Within PBEsol, cubic WNiAl₂ [Fm-3m] is found to have a DOS near EF (about ±0.4 eV) of 0.847 states/eV per atom.
orthorhombic Y₂Ga₆As₇N [Amm2] was studied in r2SCAN (remark: doubtful: the cell and its end members may not have kept one structure), where its alloy formation enthalpy from the Pmm2 parent compounds YGa₃N₄ and YGa₃As₄ equals 105.9 meV/atom.
Within r2SCAN, a neutral Pt-site vacancy (next to 5 Pt and 5 Ti) in tetragonal Ti₃Pt₅ [P4/mmm] (32-site supercell) is found to have a DOS near EF (about ±0.4 eV) of 0.579 states/eV per atom.
Within HSE06, a substitutional As impurity at the Si site (site 6 of 11) in monoclinic SnSi₁₁ [Pm] (site fraction 1/22) (remark: doubtful: it includes the strain energy of another functional's geometry) is found to have a substitution energy of 0.46 eV.
Within optPBE-vdW, a substitutional In impurity at the Mg site in tetragonal Ba₂SrMg [P4/mmm] (site fraction 1/8) is found to have a DOS near EF (about ±0.4 eV) of 1.283 states/eV per atom.
Within r2SCAN, a neutral Sb-site vacancy in monoclinic Al₅As₄Sb [Cm] (50-site supercell) is found to have a net spin magnetisation per cell of 1 μ_B and a maximum local spin moment of 0.105 μ_B.
monoclinic Cu₂AlInO₄ [P2/m] was studied in HSE06, where its calculated band gap equals 2.53 eV.
Within r2SCAN, a neutral O vacancy in CaCu6O8 [Fm-3m] (30-atom cell) is found to have a DOS near EF (about ±0.4 eV) of 0.453 states/eV per atom.
Within PET-OMAD-S (machine-learned potential), neutral Li at an interstitial site in orthorhombic GeSi₁₁ [C222] (24-atom cell, Ge-rich growth conditions) is found to have an E_form of 0.13 eV.
Within HSE06+D3(BJ), a neutral S-site vacancy (next to 3 Sn) in monoclinic NbSn₂S₄Se₂ [C2/m] (27-site supercell) is found to have a DOS near EF (about ±0.4 eV) of 0.168 states/eV per atom.
Zn substituting for Si in Fe2GaSi [P4/mmm] (1 in 8) was studied in PBEsol (remark: doubtful), where its net spin magnetisation per cell equals 3.557 μ_B.
Within r2SCAN, a neutral Sc-site vacancy in tetragonal Sc₄PS₄ [I4/m] (36-site supercell) is found to have an average outward displacement of the defect's nearest neighbors of 0.056 Å and a largest displacement magnitude among host-lattice atoms of 0.101 Å.